Computed values

Within r²SCAN+U+rVV10, K6Fe3Br14 [P1, No. 1] is found to have a Nv at room temperature of 4e+20 per cm³, a spacing between the uppermost valence band and the next one of like spin of 0.84 eV and an absolute VBM↑–VBM↓ separation of 0.77 eV.
Within r²SCAN+U, CaCoTeO6 [C2] is found to have a Nv at room temperature of 1.5e+20 per cm³, a spacing between the uppermost valence band and the next one of like spin of 0.24 eV and an absolute VBM↑–VBM↓ separation of 0.16 eV.
Within r²SCAN+U, MnBO3 [P-1, No. 2] is found to have a Nv at room temperature of 4.1e+19 per cm³, a spacing between the uppermost valence band and the next one of like spin of 0.19 eV and an absolute VBM↑–VBM↓ separation of 1.59 eV.
BiNiV2O8 [P-3m1, No. 164] was studied in r²SCAN+U, where its Nv at room temperature equals 2.9e+20 per cm³, its spacing between the uppermost valence band and the next one of like spin equals 0.68 eV and its absolute VBM↑–VBM↓ separation equals 0.60 eV.
Tb2CuB8O16 [P21/c] was studied in DFT-r2SCAN, where its Nv at room temperature equals 2.9e+20 per cm³, its spacing between the uppermost valence band and the next one of like spin equals 0.00 eV and its absolute VBM↑–VBM↓ separation equals 0.28 eV.
GeVF4 [Pmn21, No. 31] was studied in r²SCAN+U, where its Nv at room temperature equals 7.2e+20 per cm³, its spacing between the uppermost valence band and the next one of like spin equals 0.00 eV and its absolute VBM↑–VBM↓ separation equals 2.33 eV.
inverse spinel NiFe2O4 [P4122, No. 91] was studied in r²SCAN+U, where its Nv at room temperature equals 3.4e+19 per cm³, its spacing between the uppermost valence band and the next one of like spin equals 0.00 eV and its absolute VBM↑–VBM↓ separation equals 0.62 eV.
Li2SrNpBr8 [P-1] was studied in r²SCAN+rVV10, where its Nv at room temperature equals 3.5e+20 per cm³, its spacing between the uppermost valence band and the next one of like spin equals 0.04 eV and its absolute VBM↑–VBM↓ separation equals 0.28 eV.
Within r²SCAN+U, Ba6ZnMn2Cl6F12 [P-3, No. 147] is found to have a Nv at room temperature of 1.1e+21 per cm³, a spacing between the uppermost valence band and the next one of like spin of 0.00 eV and an absolute VBM↑–VBM↓ separation of 1.09 eV.
Within r²SCAN+U+rVV10, MoC3OS2Cl7 [Pc] is found to have a Nv at room temperature of 5.8e+20 per cm³, a spacing between the uppermost valence band and the next one of like spin of 0.00 eV and an absolute VBM↑–VBM↓ separation of 0.41 eV.
Na3Sc3VO8 [R-3m, No. 166] was studied in r²SCAN+U, where its Nv at room temperature equals 1.4e+21 per cm³, its spacing between the uppermost valence band and the next one of like spin equals 1.56 eV and its absolute VBM↑–VBM↓ separation equals 1.62 eV.
C26H30N2NiO4P2S4 [P-1] was studied in r²SCAN+rVV10, where its Nv at room temperature equals 4.6e+20 per cm³, its spacing between the uppermost valence band and the next one of like spin equals 0.34 eV and its absolute VBM↑–VBM↓ separation equals 0.56 eV.